Simulation summary

Calculations on scission of surface-bound Ru(PF2)2(PF3)2 into surface-bound Ru(PF2)(PF3)2 and PF2 on Ru(0001) with rev-vdW-DF2 yield a Ru-P bond length in the transition state (breaking bond) of 3.36 Å, a modulus of the imaginary harmonic frequency of the transition structure on a rigid slab of 26 1/cm, a q_ads(TS), net Bader charge of -0.35 e and an E_ZPE(TS) − E_ZPE(IS) of 0.00 eV.